Simulation summary

Al3BP2As2 (Pmm2) was studied in PET-OMAD-S (machine-learned potential), where its formation energy from the elements equals -0.3 eV/atom. Within PET-OMAD-S (machine-learned potential), LiCaRuGa3 (R3m) (+1.5% biaxial strain in the (0001) plane) is found to have an atomic volume of 18 Å³ per atom. Within PBEsol, BaSr2Zn (P4/mmm) is found to have a Debye characteristic temperature from elastic data of 158.8 K. Ba3CaRu2O9 (P-3m1) was studied in HSE06, where its calculated bandgap energy equals 0.0 eV. Within r²SCAN, LiTaOsGe (F-43m) is found to have an atomic volume of 14 Å³ per atom. Within rVV10, Sb4O2S2TeSe (Cm) (uniaxial [010] strain of +1%) (remark: without LO-TO splitting) is found to have a highest Γ-point phonon frequency of 532 cm⁻¹. SrPd2In (P63/mmc) was studied in PBEsol, where its formation energy from the elements equals -0.6 eV/atom. DyNi4Sn (Cmmm) was studied in PBEsol, where its density of states N(E) averaged over approximately E_F ± 0.2 eV equals 1.908 states/eV per atom, its spin polarization ratio near the Fermi energy equals -60.61 % and its maximum local spin moment equals 4.732 Bohr magnetons. Within HSE06, Ru2AgCu3 (Amm2) is found to have an atomic volume of 14 Å³ per atom. hafnium digermanide (Cmcm) ([001] axis strained by +2%, remaining dimensions unchanged) was studied in HSE03+SOC, where its density of states N(E) averaged over approximately E_F ± 0.2 eV equals 0.273 states/eV per atom. Within PBEsol, Sr2SnPbO6 (Cm) is found to have a transverse sound velocity v_t of the polycrystalline aggregate of 2.137 km/s and a Debye characteristic temperature from elastic data of 287.1 K. Within SevenNet-0 (machine-learned potential), Nb3WS8 (R-3m) (remark: doubtful: it includes the strain energy of another functional's geometry) is found to have a formation energy from the elements of -0.9 eV/atom. NiSn2 (I4/mcm) was studied in PBEsol+DMFT, where its largest lasting magnetic moment of any d shell in the paramagnetic regime equals 0.044 Bohr magnetons, its largest unscreened (instantaneous) d-shell local moment equals 0.953 Bohr magnetons and its ratio of the quasiparticle effective mass to the band mass equals 1.148. Within PBEsol+SOC, Ru2C (Pnnm) is found to have a density of states N(E) averaged over approximately E_F ± 0.2 eV of 1.032 states/eV per atom. Within PBEsol, CdIn2SiAsP3 (Cm) is found to have an atomic volume of 24 Å³ per atom. Within HLE17, Cu2InScO4 (P2/m) is found to have a calculated bandgap energy of 1.9 eV.